According to r2SCAN+rVV10, a surface Ru atom (bonded to H and 9 Ru, and to C of the adsorbate; 1.2 Å below the adsorbate-free surface's top heavy atom) beside intact adsorbed Pt(MeCp)Me3 on (2×2)-O_hcp/Ru(0001) at θ_O = 0.25 (surface coverage 0.99 nm⁻²) (remark: partly dissociated, with a bond stretched by over 18%) has an internuclear distance of the ruthenium-hydrogen bond of 1.91 Å, a lower end of the Ru–Ru bond-length range of 2.57 Å, a Ru-Ru bond length (max) of 2.72 Å and a substrate–adsorbate bond distance d(Ru–C) of 2.47 Å.